bare (111) face of copper, tricarbonyl(trimethylenemethane)ruthenium adsorbed on a full inhibitor layer of thiophene (bound by thiophene → C4H3S* + ½ H2; 4.7 per nm²), 1.48 nm² cell / optB88-vdW//r²SCAN+rVV10 (remark: not checked against measurements) / adsorption energy of the intact molecule, negative when bound -0.61 eV
wurtzite CoO(0001) with 5.7 bridging OH per nm² (a model of native cobalt oxide), reaction Ru(tmm)(CO)3 → Ru(tmm)(CO)2* + CO (Ru(tmm)(CO)3 = tricarbonyl(trimethylenemethane)ruthenium) at a full inhibitor layer of (dimethylamino)trimethylsilane (bound by SiMe3(NMe2) + H* → SiC3H9* + C2H7N; 2.8 per nm²), 1.40 nm² cell, gas at 10 Pa / transition-state theory on optB88-vdW//r²SCAN+rVV10 (remark: not checked against measurements; from a constrained structure, not a true saddle; the final products' energy is unknown; this method nearly closes the oxide's gap; with estimated vibrations) / log10(net TOF / s⁻¹) at 150 °C, without competing reactions -37.7 / log10(net TOF / s⁻¹) at 250 °C, without competing reactions -30.7 / log10(net TOF / s⁻¹) at 350 °C, without competing reactions -25.8
Mo(110), with half a layer of O in threefold hollows (2×1), MoO2Cl2 adsorbed, 1.12 nm² cell / rev-vdW-DF2//r²SCAN+rVV10 (remark: not checked against measurements; a bond of the adsorbed molecule is much longer than in the gas) / adsorption energy of the intact molecule, negative when bound -2.13 eV
W(110) surface covered by half a monolayer of oxygen on triply coordinated sites in a (2×1) pattern, reaction Mo(CO)6 → Mo(CO)5* + CO*, 1.13 nm² cell / RPBE//r²SCAN+rVV10 (remark: r2SCAN+rVV10 missed its lab check on barriers) / ΔE‡ relative to the separated reactants 1.59 eV
bare TiN(100) surface, reaction [C2H6N]* + RuCpEt(CO)2 → [C2H6N]Ru(C5H5)Et(CO)* + CO (RuCpEt(CO)2 = dicarbonyl(cyclopentadienyl)(ethyl)ruthenium) at a full inhibitor layer of bis(dimethylamino)dimethylsilane (bound by SiMe2(NMe2)2 → SiC4H12N* + C2H6N*; 1.1 per nm²), 1.78 nm² cell, gas at 10 Pa / transition-state theory on r²SCAN+rVV10 (remark: not checked against measurements; an unconfirmed saddle; its electronic state is in doubt; with estimated vibrations) / log10(net TOF / s⁻¹) at 150 °C, without competing reactions -21.7 / log10(net TOF / s⁻¹) at 250 °C, without competing reactions -18.0 / log10(net TOF / s⁻¹) at 350 °C, without competing reactions -15.4
bare (0001) face of ruthenium, reaction RuO4 → RuO3* + O* at a full inhibitor layer of 1-octanethiol (bound by OctSH → C8H17S* + ½ H2; 5.7 per nm²), 1.57 nm² cell, gas at 10 Pa / transition-state theory on r²SCAN+rVV10 (remark: not checked against measurements; from a constrained structure, not a true saddle; other bonds change too; the adsorbed precursor is ionized, so this holds only at about one per cell; the inhibitors move aside, over an unknown barrier; the rate leaves out the wait in a deeper state, so may be far too fast; the top may be a constrained point on the way into the layer; with estimated vibrations) / log10(net TOF / s⁻¹) at 150 °C, without competing reactions 1.3 / log10(net TOF / s⁻¹) at 250 °C, without competing reactions 1.2 / log10(net TOF / s⁻¹) at 350 °C, without competing reactions 1.1
a-HfO2 with an OH site density of 6.7 sites/nm², reaction [C4H9S]* + HfCpCl3 → Cl* + [C4H9S]Hf(C5H5)Cl2 (HfCpCl3 = trichloro(cyclopentadienyl)hafnium) at a full inhibitor layer of butanethiol (bound by BuSH + OH* → C4H9S* + H2O; 3.3 per nm²), less one molecule per cell,, 1.19 nm² cell, gas at 10 Pa / transition-state theory on rev-vdW-DF2//r²SCAN+rVV10 (remark: not checked against measurements; an unconfirmed saddle; one patch of a glass that a learned potential made; with estimated vibrations) / log10(net TOF / s⁻¹) at 150 °C, without competing reactions -4.1 / log10(net TOF / s⁻¹) at 250 °C, without competing reactions -2.7 / log10(net TOF / s⁻¹) at 350 °C, without competing reactions -2.7
amorphous MoO3 with 4.1 OH per nm² (a model of molybdenum's native oxide), reaction O-H* + Ru(EtCp)2 → O-Ru(EtCp)* + EtCpH (Ru(EtCp)2 = bis(ethylcyclopentadienyl)ruthenium) at a full inhibitor layer of ethanol (bound by EtOH + OH* → C2H5O* + H2O; 3.4 per nm²), less one molecule per cell,, 1.46 nm² cell, gas at 10 Pa / transition-state theory on rev-vdW-DF2//r²SCAN+rVV10 (remark: not checked against measurements; from a constrained structure, not a true saddle; one patch of a glass that a learned potential made; the adsorbed precursor is ionized, so this holds only at about one per cell; with estimated vibrations) / log10(k/s⁻¹) from the adsorbed state at 250 °C -1.2
amorphous Si3N4 with 4.3 NH2 and 4.3 NH per 100 Å² of surface, reaction Mo(C6H6)2 → Mo(C6H6)* + C6H6 at a full inhibitor layer of acetylacetone (enol) (bound by Hacac + NH2* → C5H7O2* + NH3; 3.4 per nm²), less one molecule per cell,, 1.16 nm² cell / optB88-vdW//r²SCAN+rVV10 (remark: not checked against measurements; an unconfirmed saddle; its edge-sharing tetrahedra may be unusually reactive; one patch of a glass that a learned potential made; the slab has a lower form) / activation energy Ea referenced to the adsorbed state 2.27 eV
Si(100)-(2×1), with one NH2 and one H on each dimer, and every NH2 on the same side of the row versus amorphous SiO2 with 4.1 OH per nm², initial uptake of (cyclopentadienyl)tris(dimethylamido)hafnium with no inhibitor, precursor at 10 Pa / transition-state theory on optB88-vdW//r²SCAN+rVV10 (no better than guessing on published processes) (remark: r2SCAN+rVV10 missed its lab check on sticking probabilities; first steps on ideal surfaces, not a film's selectivity; one patch of a glass that a learned potential made; the slab has a lower form; this approach missed its lab check on selectivity) / decimal logarithm of the uptake rate on nitridated Si relative to that on SiO2 at 150 °C -5.1 / decimal logarithm of the uptake rate on nitridated Si relative to that on SiO2 at 250 °C -5.8 / decimal logarithm of the uptake rate on nitridated Si relative to that on SiO2 at 350 °C -6.3
hydroxyl-covered hexagonal La2O3(0001) (OH coverage 10.0 nm⁻²), reaction [C4H9S]* + Ru(EtCp)2 → EtCp* + [C4H9S]Ru(EtCp) (Ru(EtCp)2 = bis(ethylcyclopentadienyl)ruthenium) at a full inhibitor layer of butanethiol (bound by BuSH + OH* → C4H9S* + H2O; 5.8 per nm²), 1.20 nm² cell, gas at 10 Pa / transition-state theory on optB88-vdW//r²SCAN+rVV10 (remark: not checked against measurements; from a constrained structure, not a true saddle; the slab has a lower form; the surface has many forms, and lower ones may exist; with estimated vibrations) / log10 of the reaction probability per surface collision at 250 °C -101.8
bare (111) face of rhodium, tricarbonyl(trimethylenemethane)ruthenium adsorbed on a full inhibitor layer of (dimethylamino)trimethylsilane (bound by SiMe3(NMe2) → SiC5H14N* + ½ H2; 2.0 per nm²), 0.99 nm² cell / r²SCAN+rVV10 (remark: r2SCAN+rVV10's magnetism here may be an artefact) / smallest separation between an O atom of the molecule and an H atom of an inhibitor 2.54 Å / height of the precursor Ru atom above the topmost heavy atom of the undisturbed layer 1.2 Å / net charge of the adsorbed molecule by Bader charge analysis -0.04 e